H/Si(100)-(2×1) at 1 ML coverage (one H on each dimerized Si), band of the Si-H stretch of SiH bonded to three Si (2 modes per cell) at the reacting site before the step Si-H* + HfCp(NMe2)3 → Si-Hf(C5H5)(NMe2)2* + HNMe2, computational cell 1.2 nm² in area by r2SCAN+rVV10 (remark: not checked against measurements; this method's intensities are noisy on Si and Ge, and weak ones by twofold or more) -> I_IR per cell (E ⊥ surface) 34 km/mol
ZnInGaO4 (indium gallium zinc oxide) (No. 160), Hf_{Ga}, ordered structure, charge state +1, phonon-carrier scattering neglected, defect concentration 1×10²⁰ cm⁻³, directionally averaged by HSE06 (partly with r2SCAN force constants) + T-matrix and Boltzmann transport (remark: the same calculation in r2SCAN missed its lab check on dopants that give free carriers; the defect's scattering is probably a little low; the real, disordered material conducts heat much less well) -> lattice thermal conductivity κ_L at 300 K including only the force-constant perturbation of the defect 24.6 W m-1 K-1
the aqueous equilibrium [BiCl2(H2O)6]⁺ ⇌ [BiCl2(OH)(H2O)2] + 3 H2O + H⁺ by PBE0-D3(BJ)/SMD//B3LYP-D4 with 12 explicit outer waters (remark: the same calculation in ωB97M-V/SMD missed its lab check; the method's mean absolute error on like measurements is 2.2 log units) -> −log K_a at 25 °C -3.2
Ru (ruthenium metal) (No. 194), CTB on (10-12) by RPBE on r2SCAN geometries (remark: not checked against measurements) -> fault energy per unit area 887 mJ/m²
AlH3(N(CH3)3) adsorbed on Al-terminated θ-CuAl2(001) precovered with 1.1 dmap per nm², 1.83 nm² cell, dmap: 1-dimethylamino-2-propoxide by optB88-vdW//rev-vdW-DF2 (remark: the same calculation in rev-vdW-DF2 missed its lab check on clean surfaces; the surface itself rearranges; the clean surface's cell may differ in width) -> ΔΔE_ads vs. clean surface (positive = weaker binding) 0.09 eV
reaction ScCp2Cl* + H* → ScCp2* + HCl* on Al/Sc-terminated Al3Sc(111) by harmonic transition-state theory on rev-vdW-DF2 (remark: this method missed its lab check on barriers; probably too high; no saddle, and the path may rise further) -> log10 of the forward rate constant in s⁻¹ at 200 °C, per site at unit coverages -7.0, log10 of the forward rate constant in s⁻¹ at 300 °C, per site at unit coverages -3.2, log10 of the forward rate constant in s⁻¹ at 400 °C, per site at unit coverages -0.5, log₁₀(k_−1/s⁻¹), reverse step, per site with θ = 1 for each reacting adsorbate, T = 300 °C 10.9
a-Al2O3-coated a-In3GaZn2O8, Ga atom (bonded to 6 O at 1.87 to 2.28 Å; 3.1 Å from the defect's centre; at the interface) at an O vacancy (charge 0; 2.8 Å into the amorphous In3GaZn2O8 from the interface) in a stack by r2SCAN ΔSCF on HSE06 geometries (remark: atoms' shifts narrowly missed their lab check; one small model of the interface; includes a wider rearrangement of the stack; not converged with the cell's size) -> Ga 2p core-level shift (CLS) referenced to the same atom in the defect-free cell 0.31 eV
Ge-Ge scission by H2O(l) (Ge model cluster: GeH2(OH)-GeH3), 3 additional explicit water molecules, pure water, direct pathway without an adduct by ωB97M-V/SMD//B3LYP-D4 (remark: this method missed its lab check; the change with temperature is unreliable; ωB97M-V's barriers for Ge and SiGe are far above those from measured etch rates) -> Gibbs energy of activation at 80 °C taken as the largest increase from the reactants or any preceding minimum 155.0 kJ mol⁻¹, log10 of the pseudo-first-order Eyring rate constant per bond in s⁻¹ at 80 °C in pure water -10.1, Gibbs energy of activation at 160 °C taken as the largest increase from the reactants or any preceding minimum 167.4 kJ mol⁻¹, log10 of the pseudo-first-order Eyring rate constant per bond in s⁻¹ at 160 °C in pure water -7.2
oxidative addition Ru(CO)4(g) + CH4(g) → RuH(CH3)(CO)4(g) by transition-state theory with Eckart tunneling on r2SCAN-D4//ωB97X-D3(BJ) (remark: the same calculation in ωB97M-V missed its lab check on rates; may be far slower at low pressure) -> log10 k at 100 °C (high-pressure limit, k in cm³ molecule⁻¹ s⁻¹) -20.7, log10 k at 200 °C (high-pressure limit, k in cm³ molecule⁻¹ s⁻¹) -19.1, log10 k at 300 °C (high-pressure limit, k in cm³ molecule⁻¹ s⁻¹) -18.0, log10 k at 400 °C (high-pressure limit, k in cm³ molecule⁻¹ s⁻¹) -17.2
CCHCHCO on Rh(111) by rev-vdW-DF2 (remark: this method missed its lab check) -> formation energy w.r.t. CH4(g) + H2O(g) + H2(g) 4.18 eV
aqueous-phase hydrolysis of the Ga-P linkage by H3O⁺ in the Ga(OH)2(H2O)-PH2 cluster representing GaP, hydrolysis in 1 M etchant with 6 extra explicit solvent waters by r2SCAN-D4/SMD//B3LYP-D4 (remark: this method missed its lab check; includes the metal's uptake of water; the metal may hold too few waters) -> ΔG(separated reactants → reactant complex) at 25 °C -37.0 kJ mol⁻¹, Gibbs energy of the first transition state relative to the separated reactants (2 H transfers, 25 °C) 15.8 kJ/mol, free-energy change at 25 °C from the separated reactants to the intermediate with the bond unbroken and no new group besides water on the metal -22.7 kJ mol⁻¹, product-complex free energy at 25 °C, referenced to the free reactants -33.7 kJ mol⁻¹
ordinary-density a-SiO2 constructed with a bond-switching algorithm, one triplet O2 molecule, passing through one cell's bottleneck ring (7 Si, 7 O), centered 2.36 Å from the nearest glass atom before insertion, nearest contact O···O = 2.48 Å by PBE0-D3(BJ) on r2SCAN+rVV10 geometries (remark: the same calculation in r2SCAN+rVV10 missed its lab check on average over such films; the glass is a bond-switching model; the search can miss sites where the gas takes an electron or reacts) -> E_a for permeation (highest transition state on the easiest route through the glass vs. the free gas) 0.92 eV, E_a for diffusion (highest transition state on the easiest route through the glass vs. the most stable site) 1.16 eV
cubic indium(III) oxide, Bi_{In}, 24d Wyckoff site, 6-fold oxygen coordination, average distance 2.19 Å, chemical potentials equal to those of the pure elements by rev-vdW-DF2 with HSE06 band edges (remark: not checked against measurements) -> defect formation enthalpy with the Fermi energy at midgap 0.79 eV, ground-state defect charge for E_F − E_V = E_g/2 2 e
clean Ge(100)-p(2×2) with buckled dimers, O atom (bonded to Mo, and to Ge of the surface) of intact adsorbed MoO2Cl2, at a coverage of 0.78/nm² by HSE06 ΔSCF on r2SCAN+rVV10 geometries (remark: not checked against measurements; less sure, as electrons probably drifted into a level that the hole pulls down) -> ΔBE(O 1s) vs. O bonded to Mo in MoO2Cl2(g) -2.91 eV
La-doped wurtzite Al0.67Sc0.33N with La on 12.5% of cation sites, fully relaxed, one Al26Sc16La6N48 SQS, uniform switching through the layered hexagonal (P6_3/mmc) structure by GGA-PBEsol (remark: not checked against measurements) -> ferroelectric switching barrier 103.5 meV per formula unit, ΔE(reversed − initial), same dopant site occupancy 18.8 meV per formula unit, ferroelectric polarization P_s along c, half of the total reversal 2P_s 99.0 μC cm⁻²
polar orthorhombic (Pca21) HfO2 with La on 6.25% of the cation sites and Ta on 6.25% of the cation sites, (001) film at 0% biaxial strain, one quasi-random Hf28La2Ta2O64 cell, single domain, axis 1 the long one and 3 along the polarization as counted from fluorite by r²SCAN (remark: not checked against measurements) -> piezoelectric modulus d33,f of a laterally clamped film along the surface normal -3.85 pm/V
Ga_Ge substitutional impurity in free-standing monolayer GeSe with a puckered honeycomb lattice by rev-vdW-DF2 (remark: its spin or shape changed in this method; such values missed their lab check) -> E(+1/0) - E_VBM 0.03 eV, donor ionization energy (+1/0) 1.16 eV, Fermi-level position of the +1/0 charge-state transition, with the vacuum level as zero -4.68 eV
organosilicate glass (SiCOH) with two methyl groups to three Si (modelled as Si27C18O45H54), one H2O molecule, at one cell's lowest site, centred 2.23 Å from the nearest atom of the undisturbed glass, closest contact H to O 1.88 Å, at rest by r2SCAN+rVV10 (remark: the glass is a bond-switching model) -> rigid-host harmonic ω_max of the guest 3760 cm⁻¹, 2nd largest harmonic wavenumber of the guest species with the host immobilized 3670 cm⁻¹, harmonic wavenumber ν̃ of the 3rd highest guest mode in a rigid glass matrix 1640 cm⁻¹, rigid-host harmonic frequency ω of guest mode 4 (in descending order of frequency) 530 cm⁻¹, rigid-host harmonic frequency ω of guest mode 5 (in descending order of frequency) 430 cm⁻¹, rigid-host harmonic frequency ω of guest mode 6 (in descending order of frequency) 390 cm⁻¹
wurtzite Zn0.67Mg0.33O with Se on 2.08% of the anion sites, stress-free, one quasi-random Zn32Mg16O47Se cell by r2SCAN+rVV10 -> effective number of nearest neighbors of Se 4.0, mean bond length around Se 2.343 Å
Si2N2O (disilicon dinitride oxide) (No. 36), H_{i}-P_{Si} associate, charge state -2, C1 symmetry by r²SCAN (remark: may depend on the cell's size and k-points) -> H-N bond distance at the defect site 1.070 Å, H···O distance from the defect H atom to the nearest acceptor it points toward 1.651 Å, total spin magnetic moment 0 Bohr magnetons
surface reaction SiN(ads) → N(ads) + Si(ads) on Ir(211) by rev-vdW-DF2 -> N–Si distance in the transition state, breaking bond 2.94 Å, ν_imag of the transition state (magnitude, slab frozen) 193 cm⁻¹, net adsorbate charge at the transition state from Bader analysis 0.18 e, zero-point energy correction to the forward activation energy -0.03 eV
amorphous HfO2 with 6.7 OH per nm², reaction O-H* + SiMe2(NMe2)2 → O-SiMe2(NMe2)* + HNMe2 (SiMe2(NMe2)2 = bis(dimethylamino)dimethylsilane), 1.19 nm² cell by ωB97M-V//r2SCAN+rVV10 (remark: not checked against measurements; one patch of a glass that a learned potential made; other bonds change too) -> overall reaction energy, separated reactants to separated products -0.78 eV, byproduct desorption energy, E_des 0.59 eV
ScAu4 (No. 87), cell and coordinates from the r²SCAN meta-GGA by r2SCAN with spin–orbit coupling -> specific Sharvin conductance, (001) plane 0.405 ×10¹⁵ S/m², specific Sharvin conductance, (100) plane 0.414 ×10¹⁵ S/m², specific Sharvin conductance, (110) plane 0.423 ×10¹⁵ S/m², specific Sharvin conductance, (101) plane 0.432 ×10¹⁵ S/m², specific Sharvin conductance, (111) plane 0.441 ×10¹⁵ S/m²
clean (010) facet of β-Ga2O3, ligand transfer O* + COCl2 → O-COCl* + Cl*, which hands Cl to a top Ga atom (originally bonded to 3 O), periodic surface cell, 1.37 nm² in area by r2SCAN+rVV10 (remark: not checked against measurements; the surface is metastable, as it has a lower form) -> intrinsic barrier from the adsorbed state 0.26 eV, transition-state energy relative to the separated reactants -0.76 eV, reverse activation barrier, E_a,rev 2.25 eV, overall barrier height, max(E_j − E_i) for state j after state i 0.26 eV